Computed values

| formula | symmetry | case | functional | quadrupole coupling eQVzz/h of ⁶⁹Ga [MHz] | net spin on the atom (in its Voronoi cell) [electrons] |
|---|---|---|---|---|---|
| wurtzite gallium mononitride | P63mc, #186 | Mg(Ga)–Mg(Ga), charge -1, spin 1/2, about Cs symmetry, nucleus: Ga with 4 N at 1.93 to 1.95 Å, 1.93 Å from the atom with the most spin, mean of 2 alike | r2SCAN on HSE06 geometries | 5.74 | -0.007 |